Simulation summary

[r²SCAN] monoclinic Ga₂O₃, B_Ga, on the 4i site with 4 O neighbours at a mean 1.85 Å: nearest-neighbour distance d_NN of B (neighbour: O), charge +1 = 1.48 Å, B off-site displacement, q = +1 = 0.18 Å, nearest-neighbour distance d_NN of B (neighbour: O), charge 0 = 1.39 Å, B off-site displacement, q = 0 = 0.52 Å
[LAK on r2SCAN geometries] a-InGaZnO₄ obtained at a quenching rate of 3 K ps⁻¹, O atom (neighbours Zn at 1.87 Å (which has 3 O), In at 2.15 Å (5 O), In at 2.16 Å (4 O), Zn at 2.40 Å (5 O); 3.57 Å from the defect) at an O vacancy (charge +1; the missing O was bonded to 1 In, 1 Ga and 1 Zn; nearest metals In at 2.0 Å, Zn at 2.0 Å, Ga at 2.6 Å, Ga at 3.2 Å and In at 3.8 Å) (remark: not checked against measurements; a learned potential made the glass; it may ionize in a larger cell; this form is never the stable one in HSE06): isotropic component of the ¹⁷O hyperfine tensor = -45.1 MHz, ¹⁷O hyperfine principal value (smallest in magnitude) = -40.2 MHz, principal ¹⁷O hyperfine coupling constant of intermediate magnitude = -40.4 MHz, ¹⁷O hyperfine principal value (largest in magnitude) = -54.6 MHz
[r2SCAN+rVV10//rev-vdW-DF2] reaction Ru(chd)(CO)3* → Ru(cyclo[CH2CHCHCHCHCH])(CO)3* + H* on Ru(0001) precovered with 10.1 H per nm², 1.59 nm² cell, chd: 1,3-cyclohexadiene (remark: the same calculation in rev-vdW-DF2 missed its lab check on clean surfaces' barriers; the search may have missed a lower arrangement of the layer): activation barrier relative to the adsorbed reactant = 0.89 eV, apparent activation energy relative to the gas-phase reactant = -2.84 eV, ΔE_a,app (covered − clean), with gas-phase reference states = 1.03 eV
[rev-vdW-DF2//r2SCAN+rVV10] Si(100)-(2×1), with one H on each dimer atom, etch step F2(g) → F (on a further Si) + F (on the site's own Si), with the surface's Si-Si (the named bond) parted (the first reaction of F2 near the Si-Si back bond of (*O)(*Si)(*SiH)SiH; O inserted in one of its back bonds), 1.18 nm² cell (remark: not checked against measurements): energy of the product state with respect to the non-interacting reactants = -6.03 eV
[r2SCAN ΔSCF on r2SCAN+rVV10 geometries] bare Rh(111) slab, C atom (in CH3; bonded to 3 H, and to 3 Rh of the surface) of reacted AlMe2(OiPr) (split into C4H10AlO (on Rh) and CH3 (on Rh)), coverage 1.01 per nm² (remark: its lab check passed, but had no case like this; other products may be lower): C 1s XPS peak position on a Fermi-referenced binding-energy scale calibrated with one measured line = 284.08 eV
[r2SCAN on r2SCAN+rVV10 geometries] bare α-Al2O3(0001), surface Al atom (bonded to 3 O, and to N of the adsorbate; 0.5 Å above the adsorbate-free surface's top heavy atom) beside the adsorbed product of the step Hf(NEtMe)4 → Hf(NEtMe)3* + NEtMe*, coverage 0.73 per nm² (remark: the product may have lower forms): ground-state Bader charge of Al = 2.47 e, Bader charge on Al in the core-hole state, including the charge of the hole = 2.94 e
[r²SCAN] amorphous indium-zinc oxide (1:1 In:Zn), In atom (bonded to 6 O; 3.96 Å from the defect) at interstitial H (charge -1; as H on metal; nearest metals Zn at 1.7 Å, In at 1.9 Å, Zn at 2.5 Å, Zn at 3.2 Å and In at 3.3 Å) (remark: not checked against measurements; a learned potential made the glass; usually not the lowest form at this charge; without the cell's charged background, about 0.2 eV higher per unit of positive charge; with the core hole its sign may differ): initial-state In 1s core-level shift (CLS) from the mean In binding energy in the defect-free film = -0.52 eV, initial-state indium 1s core-electron binding energy minus that of the same atom without the defect = -0.33 eV
[r2SCAN+rVV10] Ti-doped t-Hf₀.₅Zr₀.₅O₂ (P42/nmc, 6.25% Ti on cation sites), stress-free, one quasi-random Hf15Zr15Ti2O64 cell: effective coordination number of oxygen = 3.1, mean bond length of oxygen atoms = 2.118 Å
[ωB97M-V//ωB97X-D3(BJ)] gas-phase EI fragmentation PbCl₂ + e⁻ → [PbCl]⁺ + Cl + 2e⁻ (remark: not checked against measurements): 0 K thermochemical threshold energy = 10.80 eV
[ωB97M(2)//PBE0-D3(BJ)] gas-phase reaction W(CO)5(PF3) → W(CO)5 + PF3 (remark: this method missed its lab check): BDE at 298 K = 192.0 kJ/mol
[GGA-PBEsol] single Ru adatom on the Mo(110) surface whose outermost layer is one-quarter Sn (remark: the same calculation in r2SCAN+rVV10 missed its lab check on metal adatoms; the added element's arrangement is assumed): E_ad, free-atom reference (negative for exothermic adsorption) = -6.355 eV
[r2SCAN+rVV10] AsMe3 adsorbed on bare Cu(111), coverage 1.14 per nm², intact: adsorbate charge state from Bader charge analysis (net charge, electron gain negative) = 0.22 e, work function shift upon adsorption = -1.34 eV
[PBE0-D3(BJ)] gaseous InCl2(OSiH3): central-atom-to-ligand In-Cl distance = 2.289 Å, central-atom-to-ligand In-O distance = 1.952 Å, intrinsic atomic orbital (IAO) charge of the central In atom = 1.17 e, q_Bader(In), central atom = 1.73 e
[r²SCAN] cubic TiN [Fm3̄m, #225], in shear on (001) along [100], other stresses relaxed: G (small strain) = 184 GPa
[optB88-vdW//r2SCAN+rVV10] amorphous SiO2 with 4.1 OH per nm², H2O adsorbed on a full inhibitor layer of trimethoxy(propyl)silane (bound by Si(nPr)(OMe)3 + H* → SiC5H13O2* + CH4O; 2.8 per nm²), 1.45 nm² cell (remark: r2SCAN+rVV10 missed its lab check on layers' densities and losses; one patch of a glass that a learned potential made; the slab has a lower form): energy change on adsorption of the intact molecule (negative if bound) = -0.44 eV
[ωB97M-V//ωB97X-D3(BJ)] NH₂⁺ + Ga(NH₂) + 2e⁻ fragmentation channel of gas-phase Ga(NH₂)₂ under electron impact (remark: not checked against measurements): 0 K thermochemical threshold energy = 12.67 eV
[B2GP-PLYP-D3(BJ)//ωB97X-D3(BJ)] O atom loss from gaseous AsO₂H to form As(O)H (remark: not checked against measurements): bond dissociation energy (BDE) at 0 K = 3.58 eV
[transition-state theory on HSE06-D3(BJ)//r2SCAN+rVV10] amorphous HfO2 with 6.7 OH per nm², methoxo(methyl)bis(methylcyclopentadienyl)hafnium adsorbed on a full inhibitor layer of aniline (bound by aniline + OH* → C6H6N* + H2O; 4.2 per nm²), less one molecule per cell,, 1.19 nm² cell, gas at 10 Pa (remark: not checked against measurements; one patch of a glass that a learned potential made; with estimated vibrations): log10(equilibrium coverage) of the molecularly adsorbed species at 250 °C, as a fraction of sites and with reactions neglected = -6.2
[CCSD(T)//ωB97X-D3(BJ)] gas-phase dissociative electron attachment e⁻ + Sn(OH)(OiPr) → Sn(OH) + OiPr⁻ (remark: not checked against measurements): 0 K thermochemical threshold energy = 1.89 eV
[PBE0-D3(BJ)//ωB97X-D3(BJ)] gas-phase ion-pair dissociation e⁻ + SnF₄ → SnF₃⁺ + F⁻ + e⁻ (remark: not checked against measurements): 0 K thermochemical threshold energy = 11.31 eV
[r2SCAN+rVV10] ZrO₂:Ce (Pca2₁, Ce on 12.5% of cation sites), stress-free, one quasi-random Zr28Ce4O64 cell: cell volume normalised by the number of cation sites = 34.87 Å³, average polar anion displacement relative to the fluorite structure = 0.265 Å
[optB88-vdW on rev-vdW-DF2 geometries] adsorbate-free Ag(111) surface, ordered monolayer of the thiol C10H5F17S (R-SH → RS* + ½ H2, R = 1H,1H,2H,2H-perfluorodecyl), 3.47 molecules per nm², 1 per cell (remark: not checked against measurements; noisy by about 0.05 eV): substrate work function before coating = 4.77 eV
[GGA-PBEsol] wurtzite AlN, (0001) film at 0% biaxial strain, uniform polarization reversal through the layered hexagonal structure (remark: not checked against measurements): activation barrier for ferroelectric switching = 397.0 meV per formula unit
[HSE06 + Boltzmann transport with a constant mean free path] tetragonal ZrNi₂Si₂ [I4/mmm, #139], r2SCAN structure (remark: the same calculation in r2SCAN missed its lab check): Hall carrier concentration n_H at 295 K (from the magnitude of the mean R_H) = 8.76 ×10²² cm⁻³, Hall mobility per nanometre of carrier mean free path (T = 295 K) = 0.728 cm²/(V s)